Simulation summary

1. SrMg2AuGa [I4mm]: r²SCAN interband ε2 (0.5 eV) 43, interband ε2 (0.75 eV) 22, interband ε2 (1 eV) 20, interband ε2 (1.25 eV) 20, interband ε2 (1.5 eV) 16, interband ε2 (2 eV) 15
2. In$_4$As$_3$S [I$\bar{4}$2m, tetragonal]: r²SCAN+rVV10 interband ε2 (3 eV) 8.5, interband ε2 (5 eV) 10
3. LaNi$_4$Au intermetallic [F$\bar{4}$3m, cubic]: r²SCAN interband ε2 (0.5 eV) 52, interband ε2 (0.75 eV) 42, interband ε2 (1 eV) 34, interband ε2 (1.25 eV) 43, interband ε2 (1.5 eV) 37, interband ε2 (2 eV) 25
4. Ti$_4$Rh$_5$Zn intermetallic [P4/mmm, tetragonal]: r²SCAN interband ε2 (0.5 eV) 66, interband ε2 (0.75 eV) 38, interband ε2 (1 eV) 26, interband ε2 (1.25 eV) 21, interband ε2 (1.5 eV) 18, interband ε2 (2 eV) 15
5. La$_2$IrGa$_2$ intermetallic [C2/m, monoclinic]: r²SCAN interband ε2 (3 eV) 13, interband ε2 (5 eV) 7.4
6. Ca$_2$Ga$_3$Al$_4$Ge (calcium gallium aluminum germanide) [P$\bar{4}$m2, tetragonal]: r²SCAN interband ε2 (0.5 eV) 34, interband ε2 (0.75 eV) 18, interband ε2 (1 eV) 17, interband ε2 (1.25 eV) 18, interband ε2 (1.5 eV) 19, interband ε2 (2 eV) 29
7. Co$_3$CuN (cobalt copper nitride) [Pm$\bar{3}$m, cubic]: r²SCAN interband ε2 (3 eV) 10, interband ε2 (5 eV) 11
8. Y$_2$NiAl$_4$Ge$_2$ (yttrium nickel aluminum germanide) [I4/mmm, tetragonal]: r²SCAN interband ε2 (3 eV) 17, interband ε2 (5 eV) 11
9. Fe$_3$Co$_3$Si$_2$ (iron cobalt silicide) [R3m, rhombohedral]: r²SCAN interband ε2 (3 eV) 13, interband ε2 (5 eV) 6.7
10. La$_2$Pd$_3$Au intermetallic [Fmmm, orthorhombic]: r²SCAN interband ε2 (0.5 eV) 30, interband ε2 (0.75 eV) 30, interband ε2 (1 eV) 24, interband ε2 (1.25 eV) 16, interband ε2 (1.5 eV) 13, interband ε2 (2 eV) 15
11. Sr2CuGa7 [P-4m2]: r²SCAN interband ε2 (0.5 eV) 54, interband ε2 (0.75 eV) 35, interband ε2 (1 eV) 22, interband ε2 (1.25 eV) 18, interband ε2 (1.5 eV) 18, interband ε2 (2 eV) 26
12. Zr$_3$Ni$_2$Si$_4$ (zirconium nickel silicide) [C2/m, monoclinic]: r²SCAN interband ε2 (3 eV) 14, interband ε2 (5 eV) 12